First-principles data

Within GGA-PBEsol, B migration by the vacancy mechanism in cubic Y2O3 (Ia-3) (path: the lowest for long-range travel, on Y's site, paired with a vacancy of Y, charge -3) (remark: a rival form or path lies close; not checked against measurements) is found to have a migration volume (positive if pressure raises the barrier) of 4.4 Å3, a biaxial strain sensitivity of the activation energy for migration, (001) plane, tension positive, signed minimum over orientations of -309 meV/%, a rate of change of the diffusion barrier with equibiaxial tensile strain in the (001) plane, highest value over orientations of 106 meV/%, a smallest signed change in migration barrier per unit tensile strain over all orientations, uniaxial stress along [110] of -236 meV/% and a highest change in migration barrier per unit tensile strain over all orientations, uniaxial stress along [110] of 88 meV/%.
Beryllium diffusing interstitially in diamond-cubic Ge (path: the lowest for long-range travel, charge +2) was studied in HSE (remark: the same calculation in r2SCAN missed its lab check), where its migration volume (positive if pressure raises the barrier) equals -3.1 Å3, its strain derivative of the migration barrier for biaxial strain in the (001) plane (tensile positive) equals 18 meV/% and its strain sensitivity of the diffusion (migration) barrier, ∂Em/∂ε, uniaxial stress along [110], tension positive equals 9 meV/%.
V(O)-mediated Cl(O) diffusion in cubic In2O3 (path: the lowest for long-range travel, charge +3) was studied in GGA-PBEsol (remark: a rival form or path lies close; not checked against measurements), where its migration volume (positive if pressure raises the barrier) equals 5.7 Å3, its biaxial strain sensitivity of the activation energy for migration, (001) plane, tension positive, signed minimum over orientations equals -100 meV/%, its rate of change of the diffusion barrier with equibiaxial tensile strain in the (001) plane, highest value over orientations equals -27 meV/%, its smallest signed change in migration barrier per unit tensile strain over all orientations, uniaxial stress along [110] equals -107 meV/% and its highest change in migration barrier per unit tensile strain over all orientations, uniaxial stress along [110] equals 78 meV/%.
K migration by the interstitial mechanism in monoclinic ZrO2 (P21/c) (path: the lowest for long-range travel along one line, charge +1) was studied in HSE (remark: a rival form or path lies close; not checked against measurements), where its migration volume (positive if pressure raises the barrier) equals 8.0 Å3, its strain derivative of the migration barrier for biaxial strain in the (001) plane (tensile positive) equals -106 meV/% and its strain sensitivity of the diffusion (migration) barrier, ∂Em/∂ε, uniaxial stress along [100], tension positive equals -68 meV/%.
Within r²SCAN, V(Si)-mediated Sn(Si) diffusion in 4H-SiC (path: the lowest for long-range travel within one plane, charge 0) (remark: a rival form or path lies close; not checked against measurements) is found to have a migration volume (positive if pressure raises the barrier) of 11.8 Å3.
As migration by the vacancy mechanism in zinc-blende InP (F-43m) (path: the lowest for long-range travel, on P's site, paired with a vacancy of P, charge +1) was studied in HSE (remark: a rival form or path lies close; the same calculation in r2SCAN missed its lab check), where its migration volume (positive if pressure raises the barrier) equals 9.6 Å3, its biaxial strain sensitivity of the activation energy for migration, (001) plane, tension positive, signed minimum over orientations equals -149 meV/%, its rate of change of the diffusion barrier with equibiaxial tensile strain in the (001) plane, highest value over orientations equals 127 meV/%, its smallest signed change in migration barrier per unit tensile strain over all orientations, uniaxial stress along [110] equals -104 meV/% and its highest change in migration barrier per unit tensile strain over all orientations, uniaxial stress along [110] equals 69 meV/%.
Lanthanum diffusing interstitially in ZB GaAs (path: the lowest for long-range travel, charge +3) was studied in r²SCAN (remark: this method missed its lab check), where its migration volume (positive if pressure raises the barrier) equals 3.5 Å3, its biaxial strain sensitivity of the activation energy for migration, (001) plane, tension positive, signed minimum over orientations equals -44 meV/%, its rate of change of the diffusion barrier with equibiaxial tensile strain in the (001) plane, highest value over orientations equals 33 meV/%, its smallest signed change in migration barrier per unit tensile strain over all orientations, uniaxial stress along [110] equals -33 meV/% and its highest change in migration barrier per unit tensile strain over all orientations, uniaxial stress along [110] equals 66 meV/%.
Vanadium diffusing interstitially in cubic diamond (C) (path: the lowest for long-range travel, charge 0) was studied in HSE (remark: a rival form or path lies close; the same calculation in r2SCAN missed its lab check), where its migration volume (positive if pressure raises the barrier) equals 0.5 Å3, its strain derivative of the migration barrier for biaxial strain in the (001) plane (tensile positive) equals -27 meV/%, its smallest signed change in migration barrier per unit tensile strain over all orientations, uniaxial stress along [110] equals -240 meV/% and its highest change in migration barrier per unit tensile strain over all orientations, uniaxial stress along [110] equals 213 meV/%.
Within HSE, nitrogen diffusing interstitially in monoclinic HfZrO4 (Pc) (an ordered alloy, path: the lowest for long-range travel along one line, charge +3) (remark: a rival form or path lies close; not checked against measurements) is found to have a migration volume (positive if pressure raises the barrier) of 1.1 Å3, a strain derivative of the migration barrier for biaxial strain in the (001) plane (tensile positive) of 37 meV/% and a strain sensitivity of the diffusion (migration) barrier, ∂Em/∂ε, uniaxial stress along [100], tension positive of -73 meV/%.
V(O)-mediated S(O) diffusion in monoclinic HfO2 (path: the lowest for long-range travel within one plane, charge +2) was studied in GGA-PBEsol (remark: a rival form or path lies close; not checked against measurements), where its migration volume (positive if pressure raises the barrier) equals 2.4 Å3, its strain derivative of the migration barrier for biaxial strain in the (001) plane (tensile positive) equals -5 meV/% and its strain sensitivity of the diffusion (migration) barrier, ∂Em/∂ε, uniaxial stress along [100], tension positive equals 51 meV/%.
V(Mg)-mediated Al(Mg) diffusion in B1 MgO (path: the lowest for long-range travel, charge -1) was studied in r²SCAN (remark: a rival form or path lies close; not checked against measurements), where its migration volume (positive if pressure raises the barrier) equals 6.3 Å3, its biaxial strain sensitivity of the activation energy for migration, (001) plane, tension positive, signed minimum over orientations equals -105 meV/%, its rate of change of the diffusion barrier with equibiaxial tensile strain in the (001) plane, highest value over orientations equals -84 meV/%, its smallest signed change in migration barrier per unit tensile strain over all orientations, uniaxial stress along [110] equals -106 meV/% and its highest change in migration barrier per unit tensile strain over all orientations, uniaxial stress along [110] equals 7 meV/%.
Al migration by the interstitial mechanism in β-Ga2O3 (C2/m) (path: the lowest for long-range travel along one line, charge +3) was studied in GGA-PBEsol (remark: a rival form or path lies close; not checked against measurements), where its migration volume (positive if pressure raises the barrier) equals -0.6 Å3, its strain derivative of the migration barrier for biaxial strain in the (001) plane (tensile positive) equals -46 meV/% and its strain sensitivity of the diffusion (migration) barrier, ∂Em/∂ε, uniaxial stress along [100], tension positive equals 35 meV/%.
Within RPBE, Pt migration by the vacancy mechanism in fcc Ir (Fm-3m) (path: the lowest for long-range travel, on Ir's site, paired with a vacancy of Ir) (remark: the same calculation in PBEsol missed its lab check) is found to have a migration volume (positive if pressure raises the barrier) of 3.7 Å3, a biaxial strain sensitivity of the activation energy for migration, (111) plane, tension positive, signed minimum over orientations of -149 meV/%, a rate of change of the diffusion barrier with equibiaxial tensile strain in the (111) plane, highest value over orientations of -81 meV/%, a smallest signed change in migration barrier per unit tensile strain over all orientations, uniaxial stress along [100] of -177 meV/% and a highest change in migration barrier per unit tensile strain over all orientations, uniaxial stress along [100] of 41 meV/%.
Within HSE, carbon diffusing interstitially in cubic Sc2O3 (path: the lowest for long-range travel, charge +4) (remark: a rival form or path lies close; not checked against measurements) is found to have a migration volume (positive if pressure raises the barrier) of -0.9 Å3, a biaxial strain sensitivity of the activation energy for migration, (001) plane, tension positive, signed minimum over orientations of -91 meV/%, a rate of change of the diffusion barrier with equibiaxial tensile strain in the (001) plane, highest value over orientations of 72 meV/%, a smallest signed change in migration barrier per unit tensile strain over all orientations, uniaxial stress along [110] of -46 meV/% and a highest change in migration barrier per unit tensile strain over all orientations, uniaxial stress along [110] of 86 meV/%.
Within r²SCAN, Mg migration by the vacancy mechanism in theta-Al2O3 (C2/m) (path: the lowest for long-range travel along one line, on Al's site, paired with a vacancy of Al, charge -4) (remark: a rival form or path lies close; the pair may not be bound; not checked against measurements) is found to have a migration volume (positive if pressure raises the barrier) of 9.0 Å3, a strain derivative of the migration barrier for biaxial strain in the (001) plane (tensile positive) of -294 meV/% and a strain sensitivity of the diffusion (migration) barrier, ∂Em/∂ε, uniaxial stress along [100], tension positive of -11 meV/%.
Within r²SCAN, V(Al)-mediated Fe(Al) diffusion in wurtzite AlN (P63mc) (path: the lowest for long-range travel within one plane, charge -3) (remark: a rival form or path lies close; not checked against measurements) is found to have a migration volume (positive if pressure raises the barrier) of -3.0 Å3.